1. bilayer of H-MoSTe (Te-Mo-S from the bottom) on H-MoSTe (S-Mo-Te from the bottom) in AbA BcB stacking, stacking written from the bottom layer up, anion sites capitalized: HSE06 on r2SCAN+rVV10 geometries (remark: not checked against measurements) energy separation of the two uppermost valence bands at the K point 32 meV, site-averaged interlayer electrostatic potential difference φ_upper − φ_lower -16.3 mV